crystal, case, functional, remark, F(adsorbate)-Ti(surface) bond distance [Å], vertical distance above the highest heavy atom of the adsorbate-free surface [Å]
"chlorinated rutile TiO2(110), with 2.6 terminal Cl and 2.6 bridging Cl per nm²", "F atom (bonded to Ti of the surface) of reacted F2 (split into 2 × F (on Ti)), coverage 0.87 per nm²", r2SCAN+rVV10, other products may be lower, 1.76, -0.5
"fully NH-covered TiN(111), with NH on the N sites that continue the bulk lattice", "F atom (bonded to Ti of the surface; one of 2 alike) of reacted XeF2 (split into Xe (with no bond to the surface) and 2 × F (on Ti)), adsorbed at a surface density of 1.08 × 10¹⁴ per cm²", r2SCAN+rVV10, an idealized termination; other products may be lower, 1.85, 2.3